First-principles data

r2SCAN+rVV10 predicts that dimethyltellurium diiodide (C2H6TeI2) in C2/c, monoclinic has a compression modulus of 9 GPa.